First-principles data

Compound & Space group & Case & Functional & Coherence fraction κ$_C$/(κ$_P$ + κ$_C$) at 300 K from r2SCAN BTE calculations with one element's mass modified [%] & Relative weight of four-phonon processes in the scattering of heat-conducting phonons at 300 K after changing the mass of one atomic species (r2SCAN Boltzmann transport) [%] & Phonon mean free path at 50% cumulative lattice thermal conductivity at 300 K (BTE, r2SCAN, one element's mass changed) [nm] & Lattice thermal conductivity along the a axis at 300 K from the Boltzmann transport equation in r2SCAN with the atomic mass of one element changed [W/(m K)] & b-axis lattice thermal conductivity at 300 K (BTE, r2SCAN) with the atomic mass of one element changed [W/(m K)] & c-axis lattice thermal conductivity at 300 K from the Boltzmann transport equation in r2SCAN with the atomic mass of one element altered [W/(m K)] \\
\hline
Sr2Ca2As2O & I4/mmm & temperature: 300, mass of: Sr, mass: 40.1 & Boltzmann equation in r²SCAN+rVV10, with Sr's mass set to 40.1 & 3.46 & 14.7 & 21.9 & 5.98 & 5.98 & 3.79 \\
monoclinic diphosphorus trisulfide (P$_2$S$_3$) & P2$_1$/c, No. 14 & temperature: 300, mass of: P, mass: 74.9 & Boltzmann equation in r²SCAN+rVV10, with P's mass set to 74.9 & 2.96 & 7.8 & 23.2 & 3.44 & 0.86 & 7.80 \\
orthorhombic MoYB$_4$ & Pbam, No. 55 & temperature: 300, mass of: B, mass: 1.0 & Boltzmann equation in r²SCAN, with B's mass set to 1 & 0.07 & 4.6 & 724.3 & 143.63 & 124.01 & 152.87 \\
trigonal yttrium oxyselenide (Y$_2$O$_2$Se) & P$\bar{3}$m1, No. 164 & temperature: 300, mass of: Se, mass: 32.1 & Boltzmann equation in r²SCAN, with Se's mass set to 32.1 & 0.87 & 3.3 & 53.8 & 15.51 & 15.51 & 11.46 \\